Task: estimate the r²SCAN result for high-temperature clinoenstatite (MgSiO3) (#15).
Answer: hole effective mass at 23° from the c axis 2.3 m_e, hole effective mass at 23 degrees from the direction perpendicular to the bc plane 6.3 m_e and hole effective mass along [010] 9.5 m_e

Q: What does r2SCAN+rVV10 give for Sr4CaS5 (I4/mmm)?
A: The effective mass of holes in the a–b plane is 0.91 m_e and the effective mass of holes in the c direction is 1.1 m_e.

Q: What does r2SCAN+U give for orthorhombic Mo2YF11 (#72)?
A: The hole effective mass along [010] is 4.0 m_e.

Task: estimate the r2SCAN+rVV10 result for rhombohedral In2ScRbCl6 (#148).
Answer: effective mass of holes in the a–b plane 3.4 m_e and effective mass of holes in the c direction 4.5 m_e

Q: What does r2SCAN+rVV10 give for C14H10N6 (P-1)?
A: The a-axis hole mass mh,a is 1.5 m_e.

Q: What does r2SCAN+rVV10 give for triclinic C20H14N6PdS4 (#2)?
A: The hole effective mass at 8° from the a axis is 5.0 m_e, the mh at 14° to the (001) plane normal is 7.7 m_e and the hole mass 10° off the (010) normal is 14 m_e.

Q: What does r²SCAN give for trigonal Cd2Na14O9 (#147)?
A: The effective mass of holes in the a–b plane is 25 m_e and the effective mass of holes in the c direction is 34 m_e.

Task: estimate the r2SCAN+rVV10 result for Li2USn3Se6 (C2/m).
Answer: hole effective mass at 4° from the c axis 0.32 m_e, hole effective mass at 4 degrees from the direction perpendicular to the bc plane 0.48 m_e and hole effective mass along [010] 0.73 m_e

Task: estimate the r²SCAN result for monoclinic NiLaN3 (#12).
Answer: hole mass along an axis tilted 2° from [101] 0.39 m_e, hole mass along an axis tilted 20° from [10−1] 1.9 m_e and hole effective mass along [010] 3.8 m_e

Q: What does r²SCAN give for monoclinic RuEu2LiO6 (#14)?
A: The hole effective mass along [010] is 2.7 m_e, the hole effective mass at 5° from the c axis is 3.7 m_e and the hole effective mass at 5 degrees from the direction perpendicular to the bc plane is 8.9 m_e.

Task: estimate the r2SCAN+rVV10 result for KLiPbS2 (C2/m).
Answer: hole effective mass at 6 degrees from the direction perpendicular to the bc plane 1.8 m_e, hole effective mass along [010] 2.1 m_e and hole effective mass at 6° from the c axis 4.3 m_e

Q: What does r2SCAN+rVV10 give for monoclinic GdIBr (#6)?
A: The hole effective mass along [010] is 3.5 m_e, the hole mass along an axis tilted 3° from [101] is 5.2 m_e and the effective mass of holes in the [10−1] direction is 18 m_e.

Task: estimate the r2SCAN+rVV10 result for trigonal SnBiCsI6 (#149).
Answer: effective mass of holes in the a–b plane 4.7 m_e and effective mass of holes in the c direction 4.1 m_e

Task: estimate the r2SCAN+rVV10 result for orthorhombic C6H6AgClO4 (#63).
Answer: effective mass of holes in the c direction 0.86 m_e, a-axis hole mass mh,a 16 m_e and hole effective mass along [010] 29 m_e

Task: estimate the r²SCAN result for triclinic TaO3H (#1).
Answer: hole mass along an axis tilted 14° from [1−11] 2.0 m_e, hole mass along an axis tilted 19° from [011] 2.7 m_e and hole mass along an axis tilted 5° from [110] 8.2 m_e

Task: estimate the r2SCAN+rVV10 result for Ag2HgI4 (P-42m).
Answer: effective mass of holes in the a–b plane 1.1 m_e and effective mass of holes in the c direction 1.2 m_e